First-principles data

Crystal	Symmetry	Case	Theory	Remark	Result
Ti3MoSi2C6	C2	neutral Si vacancy, 36-atom cell	DFT (r2SCAN)	doubtful: the average over energy may be far from the value at the Fermi level itself, and can even change the other way	density of states N(E) averaged over approximately EF ± 0.4 eV 0.280 states/eV per atom
ordered Ta0.5Nb0.5Co2	F-43m, #216	Ta_Co^× defect, 24 atoms per supercell	DFT-PBEsol	-	density of states N(E) averaged over approximately EF ± 0.4 eV 1.332 states/eV per atom
Th2Ni17	P63/mmc, #194	V_Th^× defect (18-fold site), 38 atoms per supercell	DFT-PBEsol	-	density of states N(E) averaged over approximately EF ± 0.4 eV 1.481 states/eV per atom; spin polarization P close to the Fermi level -41.42 %; net magnetic moment of the simulation cell (spin only) 13.11 Bohr magnetons; max. atomic spin moment ms 0.497 Bohr magnetons
Pa3Sb4	I-43d	-	DFT-PBEsol	-	density of states N(E) averaged over approximately EF ± 0.4 eV 2.144 states/eV per atom; isotropic shear modulus μ (Hill approximation) 49.34 GPa; modulus of elasticity (Hill average) 127.1 GPa; stiffness matrix element C11 182.4 GPa; stiffness matrix element C12 58.94 GPa; stiffness matrix element C44 42.46 GPa
SrFeNO2	P4/mmm	C substituting for N, 25% C	DFT-PBE	-	density of states N(E) averaged over approximately EF ± 0.4 eV 0.488 states/eV per atom; spin polarization P close to the Fermi level -14.16 %; net magnetic moment of the simulation cell (spin only) 8.403 Bohr magnetons; max. atomic spin moment ms 2.160 Bohr magnetons
Ti3TaAl8	Imm2, #44	V_Ti^× defect (site 2 of 3), 24 atoms per supercell	DFT-PBEsol	-	density of states N(E) averaged over approximately EF ± 0.4 eV 0.453 states/eV per atom
InGaPSb	P3m1, #156	Te_P defect, (0001) biaxial strain ε∥ = +2% (ordered-cell indexing), 1 of 9 sublattice sites	DFT-PBE	-	density of states N(E) averaged over approximately EF ± 0.4 eV 0.190 states/eV per atom
C11b Cr2Al	I4/mmm	Si substituting for Al, 20% Si	DFT-PBEsol	-	density of states N(E) averaged over approximately EF ± 0.4 eV 0.757 states/eV per atom
Ti2Nb3N5	P-6m2, #187	-	DFT-PBEsol	-	density of states N(E) averaged over approximately EF ± 0.4 eV 0.435 states/eV per atom
L12 LaPb3	-	-	DFT (r2SCAN)	-	density of states N(E) averaged over approximately EF ± 0.4 eV 0.548 states/eV per atom; isotropic shear modulus μ (Hill approximation) 23.29 GPa; modulus of elasticity (Hill average) 60.84 GPa; stiffness matrix element C11 74.36 GPa; stiffness matrix element C12 41.43 GPa; stiffness matrix element C44 29.37 GPa
TiMoS4	P-6m2, #187	vanadium substitutional on Mo, site fraction 1/4	PBE+D3(BJ)	-	density of states N(E) averaged over approximately EF ± 0.4 eV 0.389 states/eV per atom
α-La3Al11	-	Zn_Al defect (10-fold site), doped with 4.55% zinc	DFT (r2SCAN)	-	density of states N(E) averaged over approximately EF ± 0.4 eV 0.306 states/eV per atom
SrCu2O3	Pmmn	-	DFT-PBEsol	-	density of states N(E) averaged over approximately EF ± 0.4 eV 0.307 states/eV per atom
GeAs (germanium monoarsenide)	I4mm, #107	Ge_i^× defect, 32 atoms per supercell	TPSS	-	density of states N(E) averaged over approximately EF ± 0.4 eV 0.299 states/eV per atom
ordered Ta0.5Nb0.5S2	-	two-dimensional (2D) nanosheet	DFT-PBE	doubtful	density of states N(E) averaged over approximately EF ± 0.4 eV 0.619 states/eV per atom
Hf7ZrCN7	P1, #1	V_N^× defect (site 6 of 7), 32 atoms per supercell	DFT-PBEsol	-	density of states N(E) averaged over approximately EF ± 0.4 eV 0.256 states/eV per atom